Task: estimate the DFT-r2SCAN result for O6Sc2SnZn [R3] (ε_[0001] = -1%, uniaxial).
Answer: energy relative to the unstrained cell 0.686 meV/atom and uniaxial stress, positive in tension -1.892 GPa